Simulation summary

r2SCAN+D3(BJ) run on Zn₅S₄Te (1 0 0) (I4̄m2), d_slab = 7.8 Å (remark: doubtful: it includes the strain energy of another functional's geometry) finished: surface energy γ = 0.58 J/m^2
DFT (PBEsol) run on intermetallic PdCd₃, (111)-oriented film, ~7 Å thick, outermost Cd replaced by Hg finished: work function = 4.52 eV
DFT (PBEsol) run on Hf₂ZrSi₃N₈ (P1) finished: formation enthalpy = -1.28 eV atom⁻¹
revPBE run on Ge₄BiSb₃Te₁₀ (Pm) (remark: doubtful: it includes the strain energy of another functional's geometry) finished: E_mix (ref. Ge₂Sb₂Te₅ and Ge₂Bi₂Te₅, both Cm) = 1.584 meV per atom
DFT (PBEsol) run on scandium aluminum nitride Sc₃AlN₄ (P2₁/m), (0 1 0) slab, d_slab = 7.7 Å finished: surface energy γ = 2.88 J/m^2
r2SCAN meta-GGA run on MgZn2O3 (P3m1), N substituting for O (next to 3 Mg and 1 Zn), 16.7% N finished: cell spin magnetic moment = 0.983 Bohr magnetons
HSE06@PBE run on SnS2 (Fd-3m), (001) surface, 10.4 Å film finished: calculated minimum direct band gap = 1.824 eV [observed: bulk SnS2 (CdI2 type, P-3m1): smallest direct gap 2.88 eV (single crystal, forbidden direct transitions, optical absorption)]
DFT-LDA run on Ga₆N₅As (P3m1), Sn_Ga center (site 2 of 6), 16.7% Sn doping finished: mean density of states in a window of roughly ±0.4 eV centred on EF = 0.202 states/eV per atom